{"formula": "Mg6Ga2N", "sg": "Fm-3m, No. 225", "xc": "r²SCAN", "free-carrier plasma energy without interband screening [eV]": 5.29, "lowest plasmon excitation energy [eV]": 13.16, "−ε_1/ε_2 at 633 nm": 0.08, "solar energy absorption of an opaque layer [%]": 31, "fraction of daylight transmitted by a 10-nm-thick film [%]": 25, "mean interband ε″ (800–2500 nm)": 33}